Simulation summary

crystal, symmetry, method, result
Hf2VPt, P4/mmm, r2SCAN, mean combined spin moment of each V atom and the polarization it induces 1.94 Bohr magnetons
Yb2ZnOsO6, C2/m, r2SCAN, average Bader charge of Yb 1.96 e; average Bader charge of Zn 1.39 e; average Bader charge of Os 2.23 e; average Bader charge of O -1.26 e
CrSn₂, Fddd, r2SCAN, density of states at the Fermi level 0.52 per eV per atom
Ba₄SbBr₃, P2/c, r²SCAN+rVV10, total DOS at the Fermi energy calculated with SOC 0.48 per eV per atom
CaPd₂Sb, Pnma, r2SCAN, V/N 21.1 A^3/atom
BaMnP₂Se₈, P3̄, r²SCAN+rVV10, Ba 5p electron count per atom (filled states) 6.0; centroid of the occupied Ba 5p PDOS (EF = 0) -12.65 eV; Mn 3d electron count per atom (filled states) 5.4; centroid of the occupied Mn 3d PDOS (EF = 0) -3.44 eV; P 3p electron count per atom (filled states) 3.0; Se 4p electron count per atom (filled states) 4.5
BaGdCuFeO₅, P4mm, HSE06, calculated band gap 2.69 eV
PtTe₂F, C2/m, r²SCAN+rVV10, Pt 5d electron count per atom (filled states) 8.9; VBM-referenced center of mass of the occupied Pt 5d partial DOS -3.84 eV; Te 5s electron count per atom (filled states) 1.9; VBM-referenced center of mass of the occupied Te 5s partial DOS -11.42 eV; Te 5p electron count per atom (filled states) 3.7; VBM-referenced center of mass of the occupied Te 5p partial DOS -3.40 eV